DFT results

Compound	Space group	Case	Functional	Remark	Result
α-Ti	-	hafnium substitutional, (0001)-oriented, in-plane biaxial strain of +1.6%, 1 of 36 sites doped	DFT (PBE)	-	density of states within about 0.4 eV of the Fermi level 1.213 states/eV per atom
HfWN₂	P6̄m2	chlorine-on-nitrogen substitution, 1 out of 18	vdW-DF2	-	density of states within about 0.4 eV of the Fermi level 0.404 states/eV per atom
rammelsbergite (NiAs2)	Pnnm	Mn substituting for Ni, 12.5% Mn	DFT-LDA	-	density of states within about 0.4 eV of the Fermi level 0.343 states/eV per atom; spin polarisation near the Fermi level -1.13 %; net spin moment of the cell 0.801 μB; largest spin moment on one atom 0.888 μB
TaW2MoN4	P-3m1	-	r²SCAN+rVV10	-	density of states within about 0.4 eV of the Fermi level 0.408 states/eV per atom
TaNbS₂Se₂	P6̄m2	neutral selenium-site vacancy, calculated in a cell of 24 atoms	DFT (PBEsol)	doubtful	density of states within about 0.4 eV of the Fermi level 0.527 states/eV per atom
Nb6PtAu	Pm-3	-	DFT-LDA	-	density of states within about 0.4 eV of the Fermi level 1.043 states/eV per atom; energy of mixing from Nb3Au and Nb3Pt in the Pm-3n structure -3.530 meV/atom
Sn₃PtS₃Se₃Te₂	Pm	-	DFT (PBE)	-	density of states within about 0.4 eV of the Fermi level 0.177 states/eV per atom
MnP-type PdSi	Pnma	-	DFT (PBE)	-	density of states within about 0.4 eV of the Fermi level 0.286 states/eV per atom